Simulation summary

1. Ca1 Rh4 Th1 in F-43m: r²SCAN thorium 6d occupation number per atom 3.0, DOS-weighted average of E − E_F over occupied Th 6d states -2.62 eV, thorium 5f occupation number per atom 0.6, DOS-weighted average of E − E_F over occupied Th 5f states -1.84 eV, rhodium 4d occupation number per atom 8.3, DOS-weighted average of E − E_F over occupied Rh 4d states -2.43 eV
2. C8H6Cl2O2 in P-1: r²SCAN+rVV10 computed bandgap energy 3.55 eV
3. La3 Ni2 Sn7 in Cmmm: r²SCAN E_form -0.61 eV atom⁻¹
4. Ag1 Ru1 Y2 in P4/mmm: r²SCAN hyperbolic window width 0.00 eV, interband ε_2 averaged over 800–2500 nm 26
5. N3 O9 Tb1 in P2₁/c: r²SCAN+rVV10 E_form -1.09 eV atom⁻¹
6. Ag3 Au3 Mg2 in Immm: r²SCAN bandgap calculated with spin–orbit coupling (SOC) 0.00 eV
7. Fe1 Ge1 Ir4 Zn2 in P4/mmm: r²SCAN partial DOS of Fe 3d states at E_F per eV and Fe atom 0.16, partial DOS of Ir 5d states at E_F per eV and Ir atom 0.22, partial DOS of Zn 3d states at E_F per eV and Zn atom 0.008, partial DOS of Ge 4s states at E_F per eV and Ge atom 0.014, partial DOS of Ge 4p states at E_F per eV and Ge atom 0.066
8. Co1 S2 Sb1 in R-3m: r²SCAN average volume per atom 18.9 Å³ per atom